DFT results

Formula; Symmetry; System; Method; Remark; Result
monoclinic HgInSb; C2/m, no. 12; -; optB88-vdW; -; DOS near E_F (about ±0.2 eV) 0.359 states/eV per atom
trigonal Ca2IrPtO6; P-3m1, no. 164; -; PBEsol; -; DOS near E_F (about ±0.2 eV) 0.600 states/eV per atom
TcCuF6; R-3; +1.5% biaxial strain in the (0001) plane; OFR2; doubtful: the average over energy may be far from the value at the Fermi level itself, and can even change the other way; DOS near E_F (about ±0.2 eV) 1.512 states/eV per atom
rhombohedral InSnSb; R3m, no. 160; -; HSE06; -; DOS near E_F (about ±0.2 eV) 0.356 states/eV per atom
LaNi; Cmcm; +2% biaxial strain in the (001) plane; r²SCAN+rVV10; -; "DOS near E_F (about ±0.2 eV) 0.844 states/eV per atom; Fermi-surface average of v_F 3.979 10⁵ m/s; strain-induced change in total energy 2.653 meV/atom; average in-plane stress (tensile positive) 0.933 GPa"
monoclinic MoP2; C2/m, no. 12; +2.4% uniaxial strain along [001], other dimensions held; OFR2; -; DOS near E_F (about ±0.2 eV) 0.238 states/eV per atom
MgAuP; P63/mmc; at 12 GPa; LDA; -; DOS near E_F (about ±0.2 eV) 0.205 states/eV per atom
orthorhombic VMnIrRh; Pmmm, no. 47; -; LDA; -; "DOS near E_F (about ±0.2 eV) 0.846 states/eV per atom; Fermi-surface average of v_F 4.280 10⁵ m/s; near-E_F spin polarization -21.35 %; polycrystalline shear modulus in the Voigt-Reuss-Hill approximation 166.1 GPa; VRH-averaged elastic modulus E 418.3 GPa; largest single-site spin moment (m_max) 1.766 Bohr magnetons"